Calculated properties

crystal  space group  theory  result
La<sub>2</sub>RhGe  Amm2  PBEsol  Voigt-Reuss-Hill Poisson ratio ν<sub>VRH</sub> 0.387; longitudinal sound speed in the polycrystalline material 3.533 km s⁻¹; v<sub>t</sub> (polycrystal) 1.518 km s⁻¹; elastic-constant Debye temperature T<sub>D</sub> 176.3 K
Ba6ZrSe8  Fm-3m  PET-OMAD-S+D3(BJ) (machine-learned potential)  Voigt-Reuss-Hill Poisson ratio ν<sub>VRH</sub> 0.267; longitudinal sound speed in the polycrystalline material 3.690 km s⁻¹; v<sub>t</sub> (polycrystal) 2.079 km s⁻¹; elastic-constant Debye temperature T<sub>D</sub> 212.0 K
NbRuPdCu  Pmmm  PBEsol  Voigt-Reuss-Hill Poisson ratio ν<sub>VRH</sub> 0.311; longitudinal sound speed in the polycrystalline material 5.851 km s⁻¹; v<sub>t</sub> (polycrystal) 3.063 km s⁻¹; elastic-constant Debye temperature T<sub>D</sub> 423.1 K
W<sub>3</sub>In  Pm-3n  PBEsol  Voigt-Reuss-Hill Poisson ratio ν<sub>VRH</sub> 0.306; longitudinal sound speed in the polycrystalline material 4.923 km s⁻¹; v<sub>t</sub> (polycrystal) 2.605 km s⁻¹; elastic-constant Debye temperature T<sub>D</sub> 341.1 K
LiIr<sub>2</sub>  Fd-3m  HSE06  Voigt-Reuss-Hill Poisson ratio ν<sub>VRH</sub> 0.367; longitudinal sound speed in the polycrystalline material 4.352 km s⁻¹; v<sub>t</sub> (polycrystal) 1.996 km s⁻¹; elastic-constant Debye temperature T<sub>D</sub> 267.2 K
Fe4CoNiB4  C2/m  PBEsol  Voigt-Reuss-Hill Poisson ratio ν<sub>VRH</sub> 0.286; longitudinal sound speed in the polycrystalline material 7.597 km s⁻¹; v<sub>t</sub> (polycrystal) 4.161 km s⁻¹; elastic-constant Debye temperature T<sub>D</sub> 679.0 K
Sc<sub>3</sub>Ru<sub>2</sub>Au  P4/mmm  PBEsol  Voigt-Reuss-Hill Poisson ratio ν<sub>VRH</sub> 0.313; longitudinal sound speed in the polycrystalline material 5.070 km s⁻¹; v<sub>t</sub> (polycrystal) 2.647 km s⁻¹; elastic-constant Debye temperature T<sub>D</sub> 344.5 K
Mo<sub>3</sub>In  Pm-3n  PBEsol  Voigt-Reuss-Hill Poisson ratio ν<sub>VRH</sub> 0.306; longitudinal sound speed in the polycrystalline material 5.931 km s⁻¹; v<sub>t</sub> (polycrystal) 3.138 km s⁻¹; elastic-constant Debye temperature T<sub>D</sub> 412.8 K
LaYAl<sub>2</sub>  Amm2  PBEsol  Voigt-Reuss-Hill Poisson ratio ν<sub>VRH</sub> 0.307; longitudinal sound speed in the polycrystalline material 4.364 km s⁻¹; v<sub>t</sub> (polycrystal) 2.302 km s⁻¹; elastic-constant Debye temperature T<sub>D</sub> 256.5 K
MgSc<sub>3</sub>C  Pm-3m  r2SCAN  Voigt-Reuss-Hill Poisson ratio ν<sub>VRH</sub> 0.252; longitudinal sound speed in the polycrystalline material 7.423 km s⁻¹; v<sub>t</sub> (polycrystal) 4.277 km s⁻¹; elastic-constant Debye temperature T<sub>D</sub> 523.7 K
TaHf3C4  Pm-3m  PBEsol  Voigt-Reuss-Hill Poisson ratio ν<sub>VRH</sub> 0.193; longitudinal sound speed in the polycrystalline material 6.446 km s⁻¹; v<sub>t</sub> (polycrystal) 3.978 km s⁻¹; elastic-constant Debye temperature T<sub>D</sub> 573.2 K
Y<sub>6</sub>Al<sub>2</sub>O  Fm-3m  PBEsol  Voigt-Reuss-Hill Poisson ratio ν<sub>VRH</sub> 0.242; longitudinal sound speed in the polycrystalline material 5.110 km s⁻¹; v<sub>t</sub> (polycrystal) 2.979 km s⁻¹; elastic-constant Debye temperature T<sub>D</sub> 343.7 K
AlAsO<sub>4</sub>  F-43m  PBEsol  Voigt-Reuss-Hill Poisson ratio ν<sub>VRH</sub> 0.372; longitudinal sound speed in the polycrystalline material 8.121 km s⁻¹; v<sub>t</sub> (polycrystal) 3.662 km s⁻¹; elastic-constant Debye temperature T<sub>D</sub> 449.3 K
MgY3O  Pm-3m  LDA  Voigt-Reuss-Hill Poisson ratio ν<sub>VRH</sub> 0.226; longitudinal sound speed in the polycrystalline material 5.588 km s⁻¹; v<sub>t</sub> (polycrystal) 3.325 km s⁻¹; elastic-constant Debye temperature T<sub>D</sub> 396.5 K
La3GaO  Pm-3m  LDA  Voigt-Reuss-Hill Poisson ratio ν<sub>VRH</sub> 0.289; longitudinal sound speed in the polycrystalline material 4.333 km s⁻¹; v<sub>t</sub> (polycrystal) 2.361 km s⁻¹; elastic-constant Debye temperature T<sub>D</sub> 273.9 K
TaAg<sub>2</sub>In  P2/m  PBEsol  Voigt-Reuss-Hill Poisson ratio ν<sub>VRH</sub> 0.388; longitudinal sound speed in the polycrystalline material 3.806 km s⁻¹; v<sub>t</sub> (polycrystal) 1.631 km s⁻¹; elastic-constant Debye temperature T<sub>D</sub> 209.1 K
ScHfCu4  P4/mmm  PBEsol  Voigt-Reuss-Hill Poisson ratio ν<sub>VRH</sub> 0.337
Li<sub>2</sub>ZnSi  F-43m  PBEsol  Voigt-Reuss-Hill Poisson ratio ν<sub>VRH</sub> 0.153; longitudinal sound speed in the polycrystalline material 6.347 km s⁻¹; v<sub>t</sub> (polycrystal) 4.064 km s⁻¹; elastic-constant Debye temperature T<sub>D</sub> 561.4 K
VMo<sub>3</sub>  Immm  PBEsol  Voigt-Reuss-Hill Poisson ratio ν<sub>VRH</sub> 0.310; longitudinal sound speed in the polycrystalline material 6.585 km s⁻¹; v<sub>t</sub> (polycrystal) 3.455 km s⁻¹; elastic-constant Debye temperature T<sub>D</sub> 469.7 K
La<sub>2</sub>InCuSi<sub>2</sub>  P-6m2  PBEsol  Voigt-Reuss-Hill Poisson ratio ν<sub>VRH</sub> 0.247; longitudinal sound speed in the polycrystalline material 4.787 km s⁻¹; v<sub>t</sub> (polycrystal) 2.773 km s⁻¹; elastic-constant Debye temperature T<sub>D</sub> 323.5 K
BaSrZnMoO<sub>6</sub>  F-43m  LDA  Voigt-Reuss-Hill Poisson ratio ν<sub>VRH</sub> 0.292; longitudinal sound speed in the polycrystalline material 6.415 km s⁻¹; v<sub>t</sub> (polycrystal) 3.478 km s⁻¹; elastic-constant Debye temperature T<sub>D</sub> 498.5 K
Ti<sub>3</sub>TaN  Pm-3m  PBEsol  Voigt-Reuss-Hill Poisson ratio ν<sub>VRH</sub> 0.282; longitudinal sound speed in the polycrystalline material 6.365 km s⁻¹; v<sub>t</sub> (polycrystal) 3.505 km s⁻¹; elastic-constant Debye temperature T<sub>D</sub> 481.8 K
AgTeF6  Fm-3m  vdW-DF-cx  Voigt-Reuss-Hill Poisson ratio ν<sub>VRH</sub> 0.387
cubic Sr₂TiAlO₆  Fm-3m  r2SCAN  Voigt-Reuss-Hill Poisson ratio ν<sub>VRH</sub> 0.244; longitudinal sound speed in the polycrystalline material 8.043 km s⁻¹; v<sub>t</sub> (polycrystal) 4.677 km s⁻¹; elastic-constant Debye temperature T<sub>D</sub> 685.3 K